* the gas-phase dissociative electron attachment e⁻ + InFI → InI⁻ + F: PBE0-D3(BJ)//ωB97X-D3(BJ) (remark: not checked against measurements) thermochemical onset at 0 K 2.12 eV